DFT results

At the GAM level, RuW2Nb2Ta (space group Cmmm) shows a DOS near EF (about ±0.2 eV) of 0.876 states/eV per atom. At the PBEsol level, Ga2Hf2La (space group I4/mmm) shows a DOS near EF (about ±0.2 eV) of 1.110 states/eV per atom, a free-carrier plasma energy averaged over all directions of 4.282 eV, a basal-plane Drude plasma energy ħω_p of 3.898 eV, a bare c-axis plasma frequency ωp,c of 4.961 eV, a directionally averaged resistivity–mean free path product of 11.27 10⁻¹⁶ Ω m² and a product of resistivity and electron mean free path in the ab plane of 12.58 10⁻¹⁶ Ω m². At the HSE06 level, Au2CuSn (space group R3m) (-1% biaxial strain in the (10-10) plane) shows a DOS near EF (about ±0.2 eV) of 0.267 states/eV per atom, an avg. Fermi velocity vF of 11.83 10⁵ m/s and a ⟨σ∥⟩ (tension positive) of -0.644 GPa. According to optB88-vdW, TiPtS2Se2 (space group P3m1) (-3% uniaxial strain along [1-100]) has a DOS near EF (about ±0.2 eV) of 0.171 states/eV per atom, an elastic strain energy of 6.714 meV/atom and a uniaxial stress (tension positive) of -3.392 GPa. According to HSE06, NbTa2C2 (space group R-3m) has a DOS near EF (about ±0.2 eV) of 0.237 states/eV per atom. According to r2SCAN, V4Nb (space group R-3m) has a DOS near EF (about ±0.2 eV) of 1.624 states/eV per atom, a free-carrier plasma energy averaged over all directions of 6.077 eV, a basal-plane Drude plasma energy ħω_p of 6.065 eV, a directionally averaged resistivity–mean free path product of 5.152 10⁻¹⁶ Ω m², a product of resistivity and electron mean free path in the ab plane of 5.067 10⁻¹⁶ Ω m² and a product of resistivity and electron mean free path along the c direction of 5.332 10⁻¹⁶ Ω m². At the LAK level, Y2ScSi6 (space group P6/mmm) (remark: doubtful) shows a DOS near EF (about ±0.2 eV) of 0.543 states/eV per atom. According to LDA, GaBa (space group Cmcm) (remark: doubtful: it relaxed to a cell whose proportions differ from the given one's by over 8%) has a DOS near EF (about ±0.2 eV) of 1.249 states/eV per atom and an avg. Fermi velocity vF of 2.752 10⁵ m/s.